Simulation summary

compound & space group & system & experiment & theory & formation energy [eV per atom] \\
\hline
Ni$_{5}$Zn$_{3}$Ga$_{2}$ & #166 & - & - & r2SCAN & -0.31 \\
CaHf2N3 & Immm & - & - & r2SCAN & -1.66 \\
Mn$_{2}$Ge$_{3}$O$_{8}$ & #212 & - & - & HSE06 & -1.80 \\
ScGaO3 & C2/m & - & - & r2SCAN & -2.97 \\
Na$_{6}$SbP & #141 & - & - & HSE06 & -0.41 \\
AgSbS2 & Pnma & - & AgSbS2 (phase not stated): formation enthalpy = -103 kJ/mol, or -0.267 eV/atom (298 K, EMF) & r2SCAN+D4 & -0.25 \\
wurtzite-stannite Cu$_{2}$MgSiS$_{4}$ & - & - & - & HSE06 & -0.86 \\
CsLiSn2 & P1 & - & - & r2SCAN+rVV10 & -0.36 \\
Al & #6 & no spin & - & r2SCAN & 0.07 \\
NiCo$_{3}$Te$_{8}$ & #10 & - & - & r2SCAN & -0.15 \\
Cu2ZnSiTe4 & I-4 & - & - & r2SCAN & -0.23 \\
Ba$_{3}$Bi$_{4}$O$_{12}$ & #229 & - & - & r2SCAN & -1.74 \\
KLa$_{16}$Au$_{24}$Al$_{7}$ & #8 & - & - & r2SCAN & -0.82 \\
KNbMo$_{2}$Se$_{6}$ & #189 & - & - & r2SCAN & -1.00 \\
CsK$_{2}$SnBS$_{5}$ & #15 & - & - & r2SCAN+rVV10 & -1.06 \\
ThTa$_{2}$ & #194 & - & - & r2SCAN & 0.11 \\
SnB$_{2}$O$_{4}$ & #148 & - & - & r2SCAN & -2.15 \\
Cu$_{5}$Au$_{3}$Te & #129 & - & - & r2SCAN & -0.03 \\
Ca$_{4}$Ga$_{7}$AlO$_{16}$ & #6 & - & - & r2SCAN & -2.54 \\
TaWSi & Fmmm & - & - & r2SCAN & -0.36 \\
RbAs$_{3}$O$_{6}$ & #2 & - & - & HSEsol & -1.41 \\
BiNb2SbO8 & P21 & - & - & r2SCAN & -2.31 \\
Fe5RhB2O12 & P21/m & - & - & r2SCAN+U & -1.84 \\
GaTi$_{2}$VO$_{8}$ & #7 & - & - & r2SCAN+rVV10 & -2.86 \\
SrBe$_{4}$SnO$_{7}$ & #216 & - & - & r2SCAN+rVV10 & -2.87 \\
Mg$_{5}$SeS$_{4}$ & #160 & - & - & r2SCAN & -1.60 \\
Ti16C5N3 & Cm & - & - & r2SCAN & -0.99 \\
CuMg$_{2}$InW$_{4}$O$_{16}$ & #13 & - & - & HSE06 & -2.13 \\
Tb$_{2}$Tc$_{3}$Ga & #194 & - & - & r2SCAN & -0.37 \\
Cs$_{2}$Ir$_{3}$Sb$_{3}$ & #193 & - & - & r2SCAN+rVV10 & -0.11 \\
LiSr$_{7}$GdMg$_{7}$O$_{16}$ & #6 & - & - & r2SCAN & -2.90 \\
MgTiV$_{4}$O$_{9}$ & #147 & - & - & HSE06 & -2.85 \\